Computed values

crystal	functional	remark	adsorption energy at the step foot, relative to the free atom (negative = bound) [eV]
single W atom adsorbed at an A-type, square-microfaceted step of Mg(0001)	RPBE	the same calculation in r2SCAN+rVV10 missed its lab check on metal adatoms; the adatom is metastable, as it's lower once it enters or rearranges the surface	-3.116